DFT results

CrSiSe3 in R-3 by r2SCAN+rVV10 → net magnetic moment 0.00 μB/atom
cubic K₂UZrO₆ in Fm3̄m by DFT (PBEsol) → static dielectric constant 26.6
tetragonal Ag₂InGaS₄ in I4̄ by DFT (r2SCAN) → share of the lattice thermal conductivity that is tunnelling between modes in r2SCAN at 300 K 13 %, mean width of the phonons, as a share of their frequency, in r2SCAN at 300 K 3.5 %, lattice thermal conductivity in its best direction at 300 K by the Boltzmann equation in r2SCAN 0.80 W/(m K), free path beyond which half of the heat is carried at 300 K by the Boltzmann equation in r2SCAN 14.9 nm, mean lattice thermal conductivity with one isotope of each element at 300 K by the Boltzmann equation in r2SCAN 0.78 W/(m K), share of the heat-carrying phonons' scattering that is by four-phonon collisions at 300 K by the Boltzmann equation in r2SCAN 35 %
Y2IrC2 in I4/mmm by r2SCAN+rVV10, from the Fermi surface → mean plasma frequency 3.33 eV
tetragonal LiInI in P4/nmm by r2SCAN+rVV10 → least plasma energy over polarisations 0.00 eV, share of sunlight that a flat surface absorbs 42 %, plasmonic quality −ε1/ε2 at 633 nm 0.00, reflectance at 633 nm 46 %, contrast of the reflectance between polarisations at 633 nm 8 points, transmittance of daylight through a film 10 nm thick 26 %
triclinic AgAu(SeO₄)₂ in P1̄ by r2SCAN+rVV10 → density 6.05 g/cm³, energy above competing phases 30 meV/atom, cohesive energy 3.41 eV/atom
Na2InGaO4 in I-4 by DFT (r2SCAN) → mean electron effective mass 0.36 m_e
monoclinic BaHf₂S₄ in P2/m by r2SCAN+rVV10 → volume 24.2 Å³/atom
HgZn2Se2Br2 in P-4m2 by r2SCAN+rVV10 → volume 26.8 Å³/atom
triclinic Tc₄O₁₁F₆ in P1̄ by r2SCAN+rVV10 → volume 12.7 Å³/atom
hexagonal Li₃TiB₄H in P6̄m2 by DFT (r2SCAN) → formation energy -0.54 eV/atom
Ba(SH)(SeH) in P-1 by r2SCAN+rVV10 → formation energy -1.05 eV/atom